Ti₂ReOs (Fm3̄m) | r2SCAN | electronic density of states at the Fermi level N(E_F): 0.68 per eV per atom
Pt₂HfSn (Cmcm) | r2SCAN | electronic density of states at the Fermi level N(E_F): 0.41 per eV per atom
Ba₂Zn₃Al₄Sn (P4̄m2) | r2SCAN | electronic density of states at the Fermi level N(E_F): 0.37 per eV per atom
TiNb₃Ga₂ (Cmmm) | r2SCAN | electronic density of states at the Fermi level N(E_F): 0.63 per eV per atom
GdCu4Ag (F-43m) | r2SCAN | electronic density of states at the Fermi level N(E_F): 0.46 per eV per atom
ScRhCuIn (F4̄3m) | r2SCAN | electronic density of states at the Fermi level N(E_F): 0.53 per eV per atom
Sr₄Ir (I4₁/amd) | r2SCAN | electronic density of states at the Fermi level N(E_F): 0.61 per eV per atom
SrYNi₂P₂ (P3̄m1) | r2SCAN | electronic density of states at the Fermi level N(E_F): 0.29 per eV per atom
La2Ni3AlGe4 (P-4m2) | r2SCAN | electronic density of states at the Fermi level N(E_F): 0.42 per eV per atom
Ag4In5 (C2/m) | r2SCAN | electronic density of states at the Fermi level N(E_F): 0.34 per eV per atom
Y₃PtIn₃Ge₂ (P6̄2m) | r2SCAN | electronic density of states at the Fermi level N(E_F): 0.45 per eV per atom
HfIrZn (Cmcm) | r2SCAN | electronic density of states at the Fermi level N(E_F): 0.34 per eV per atom
LaNi₅Sn₂ (Immm) | r2SCAN | electronic density of states at the Fermi level N(E_F): 0.86 per eV per atom
Y₃Ga₂Al₃ (Cmcm) | r2SCAN | electronic density of states at the Fermi level N(E_F): 0.46 per eV per atom
Hf₄Cu₂AsP (Pm) | r2SCAN | electronic density of states at the Fermi level N(E_F): 0.51 per eV per atom
CuAuZn₃ (P2₁/m) | r2SCAN | electronic density of states at the Fermi level N(E_F): 0.23 per eV per atom